We ran DFT (PBEsol) on Mg3Ge2 (P43212, tetragonal) and found that its lowest zone-center optical phonon frequency (negative if imaginary) is 49.71 cm^-1.

We ran DFT (PBEsol) on Sc2AlIn3N6 (P31m, trigonal) and found that its cell volume per atom is 14.1 Å³ per atom.

We ran r2SCAN+rVV10 on MgMn2Pd5 (C2/m) and found that its DOS within ~0.4 eV of EF is 0.308 states/eV per atom and its largest atomic spin magnetic moment is 4.199 Bohr magnetons.

We ran HISS+SOC on a (001) thin film of RhPt2Bi4 (about 12 Å thick (on the ordered crystal's own axes), with Sn for the outermost Bi) and found that its calculated bandgap energy is 0.00 eV.

We ran DFT-LDA on Cd2Hg2ZnS5 (I-4m2) and found that its directionally averaged hole effective mass (harmonic mean) is 0.180 m_e.

When AlVNb2O8 (Cm, monoclinic) is calculated with MVS, the magnetic moment is 0.17 μ_B/atom.

We ran HISS on Si incorporated on the C sublattice (next to 2 Nb, 3 Ta and 1 Ti) in Ta3Nb2TiC6 (P-1, triclinic) (1 in 12) and found that its DOS within ~0.4 eV of EF is 0.247 states/eV per atom.

We ran DFT-LDA on ZrMoZn4 (F-43m, cubic) and found that its DOS within ~0.4 eV of EF is 0.685 states/eV per atom.

When a substitutional Se dopant in cubic diamond (C) (1 in 54) is calculated with DFT (PBEsol) (remark: doubtful), the M_tot per cell is 0.215 Bohr magnetons and the largest atomic spin magnetic moment is 0.028 Bohr magnetons.

When Ag incorporated on the Zn sublattice in Ba3Au2Zn2P4 (P-3m1, trigonal) (1 in 8) is calculated with r2SCAN+SOC (remark: doubtful: it includes the strain energy of another functional's geometry), the energy of substitution is 0.43 eV.

We ran DD-PBE0 on Cl incorporated on the Br sublattice (3-fold site) in Rb2PoBr6 (I4/m, tetragonal) (1 in 24) and found that its calculated largest Eg near the Fermi energy is 4.663 eV and its calculated ε(lowest unoccupied) − ε(highest occupied) is 4.663 eV.

We ran HSE06 hybrid DFT on a MgLa2Cu2(1 0 1) slab (P4/mbm, tetragonal) (5.2 Å film) and found that its calculated bandgap energy is 0.00 eV.